Computed values

[HSE06 hybrid DFT] hexagonal La2O3, Sc at the La position, charge +1, spin 1/2, about Cs symmetry, nucleus: La with 7 O at 2.33 to 2.71 Å, 5.25 Å from the atom with the most spin, mean of 2 alike (remark: the isotropic part lacks core polarization): eigenvalue of the ¹³⁹La hyperfine interaction tensor with the smallest absolute value = 1.12 MHz, middle eigenvalue of the ¹³⁹La hyperfine interaction tensor (ordered by absolute value) = 1.22 MHz, largest-magnitude principal value of the ¹³⁹La hyperfine tensor = 3.95 MHz
[HSE06 hybrid DFT] monoclinic HfO2 (#14), La at the Hf position next to Sn at the Hf position, charge 0, spin 1/2, about C1 symmetry, nucleus: La with 7 O at 2.23 to 2.48 Å, part of the defect, 4.45 Å from the atom with the most spin (remark: the isotropic part lacks core polarization): eigenvalue of the ¹³⁹La hyperfine interaction tensor with the smallest absolute value = 62.7 MHz, middle eigenvalue of the ¹³⁹La hyperfine interaction tensor (ordered by absolute value) = 63.1 MHz, largest-magnitude principal value of the ¹³⁹La hyperfine tensor = 135 MHz
[HSE06 hybrid DFT] HfZrO4 (Pc), La on Zr's site next to Y on Zr's site, polar orthorhombic phase, Hf and Zr in alternate (001) planes, charge -1, spin 1/2, about C1 symmetry, nucleus: La with 8 O at 2.29 to 2.94 Å, part of the defect, 2.29 Å from the atom with the most spin (remark: this charge is never the stable one; the isotropic part lacks core polarization): eigenvalue of the ¹³⁹La hyperfine interaction tensor with the smallest absolute value = 78.9 MHz, middle eigenvalue of the ¹³⁹La hyperfine interaction tensor (ordered by absolute value) = 79.7 MHz, largest-magnitude principal value of the ¹³⁹La hyperfine tensor = 239 MHz
[HSE06 hybrid DFT] monoclinic ZrO2, Ga at the Zr position next to La at the Zr position, charge -1, spin 1/2, about C1 symmetry, nucleus: La with 7 O at 2.24 to 2.52 Å, part of the defect, 4.44 Å from the atom with the most spin (remark: this charge is never the stable one; the isotropic part lacks core polarization): eigenvalue of the ¹³⁹La hyperfine interaction tensor with the smallest absolute value = 64.8 MHz, middle eigenvalue of the ¹³⁹La hyperfine interaction tensor (ordered by absolute value) = 65.3 MHz, largest-magnitude principal value of the ¹³⁹La hyperfine tensor = 128 MHz